We ran HSE06 on r2SCAN geometries on a Ga atom (neighbours O at 1.81, 1.84 and 1.87 Å; H at 1.63 Å; nearest metal Zn at 3.03 Å; 1.63 Å from the defect) at an O vacancy holding one H (charge +1; as H on metal; the missing O was bonded to 2 In and 1 Ga; nearest metals Ga at 1.8 Å, In at 2.3 Å, In at 2.7 Å, Zn at 3.2 Å and In at 3.5 Å) in low-density a-InGaZnO4 (ρ = 4.75 g/cm³) (remark: such values missed their lab check; a learned potential made the glass; the sign means little, as η is near 1) and found that its NQCC C_Q for Ga-71 is -8.3 MHz and its ηQ is 0.98.
We ran ωB97M-V//ωB97X-D3(BJ) on the I-loss channel forming InH2⁻ in DEA to gaseous InH2I (remark: not checked against measurements) and found that its thermochemical reaction threshold ΔE(0 K) is 1.64 eV.
When Al(CH3)2_ads on molybdenum (111) is calculated with r2SCAN+rVV10//rev-vdW-DF2 (remark: the same calculation in rev-vdW-DF2 missed its lab check), the formation energy with Al(s), CH4(g) and H2(g) as reference states is -1.33 eV.
When the gas-phase dissociation Mo(NtBu) → Mo + NtBu is calculated with ωB97M-V//ωB97X-D3(BJ) (remark: not checked against measurements; unsure, as CCSD(T) disagrees; a ground state's spin is unsure), the bond cleavage energy at 0 K is 3.33 eV.